{"compound": "gaseous IrF2", "method": "PBE0-D3(BJ)", "energy of the broken-symmetry doublet relative to the quartet [kJ/mol]": 32.8}